Simulation summary

## MgSc2SiO6 (R-3)
DFT-LDA results
calculated band gap: 4.55 eV

## rhombohedral CoFe$_{6}$ (R-3m, No. 166), pressure: 4.5 GPa
BEEF-vdW results
calculated band gap: 0.00 eV

## orthorhombic SnSiN$_{2}$ (Ima2, No. 46)
AM05 results
calculated band gap: 0.69 eV

## triclinic C$_{17}$H$_{10}$FN$_{3}$O$_{2}$ (P-1, No. 2), pressure: 1.5 GPa
r2SCAN+D3(BJ) results
calculated band gap: 2.37 eV

## Al4BaCaO8 (Pm), (100) in-plane biaxial strain of -0.75%
HSE12 results
calculated band gap: 6.55 eV

## trigonal Al$_{4}$In$_{2}$P$_{3}$Sb$_{3}$ (P3m1, No. 156)
r²SCAN results
remark: doubtful: the gap is so narrow that the bands may be crossed or inverted
calculated band gap: 0.03 eV

## triclinic C$_{14}$H$_{10}$N$_{4}$O$_{4}$ (P-1, No. 2), pressure: 2 GPa
rVV10 results
calculated band gap: 2.37 eV

## cubic InAgTi$_{6}$ (Pm-3, No. 200), pressure: 1.5 GPa
HISS results
calculated band gap: 0.00 eV

## rhombohedral PbRaCl$_{6}$ (R-3, No. 148)
M05 results
calculated band gap: 3.70 eV

## orthorhombic CdErCsTe$_{3}$ (Cmcm, No. 63), uniaxial [001] strain of -0.75%
HSE results
remark: doubtful
calculated band gap: 2.05 eV

## Y3Sc3Al2N8 (R3m), +1.5% uniaxial strain along [1-100]
HSE results
calculated band gap: 1.07 eV

## orthorhombic AuCs$_{3}$Ge$_{4}$ (Pmmn, No. 59)
r2SCAN+SOC results
calculated band gap: 1.00 eV